Computed values

Within LAK, wurtzite MgTe (P6₃mc) ((0001) in-plane biaxial strain of +3%, no out-of-plane cell relaxation) is found to have a calculated bandgap of 2.9 eV. In experiments on unstrained MgTe (β, wurtzite, P63mc), the band gap is 3.49 eV (direct).

ZnAg₂O₄ (I4₁/a) (keeping the Ag₂CdO₄ lattice) was studied in N12, where its calculated bandgap equals 1.0 eV.

Within DFT (r2SCAN), Al₄Sb₃As (P4̄3m) is found to have a V/N of 28 A^3/atom.

Hg₃ZnTe₄ (P4̄3m) was studied in r²SCAN50, where its calculated smallest direct gap equals 2.587 eV.

CdAg₂SiTe₄ (I4̄2m) was studied in HSE12, where its calculated bandgap equals 1.4 eV.

Within DFT (r2SCAN), W₂ZnMo₃V₆ (Immm) is found to have a lowest zone-centre optic mode frequency (negative when imaginary) of 125.0 cm^-1.

SnBi2Se2Te2 (R3m) (+1.6% biaxial strain in the (0001) plane) was studied in rVV10, where its strain energy equals 3.269 meV/atom and its average in-plane stress (σxx + σyy)/2 (tensile > 0) equals 0.995 GPa.

Pb4Si3C (P3m1) was studied in MS2, where its V/N equals 27 A^3/atom.

Within HSE12s, NiPSe₃ (C2/m) ((001) biaxial strain, ε = +3.6%) (remark: not the ground state) is found to have a calculated bandgap of 2.1 eV. In experiments on unstrained NiPSe3 (C2/m), the optical gap is 1.2 eV.

Within DFT (LDA), NiCaC₂ (Amm2) (remark: without LO-TO splitting) is found to have an ω_max(Γ) of 1536 cm^-1.

Bi₂FeBa₃O₉ (P3̄m1) (at 1.5 GPa) was studied in DFT-PBEsol, where its density of states N(E) averaged over approximately EF ± 0.4 eV equals 0.208 states/eV per atom, its degree of spin polarisation around EF equals -46.04 % and its largest on-site spin moment equals 2.645 μ_B.

Within LDA+SOC, TiMoSi3C5 (P3m1) (+2% biaxial strain in the (0001) plane, other dimensions held) is found to have a density of states N(E) averaged over approximately EF ± 0.2 eV of 0.337 states/eV per atom.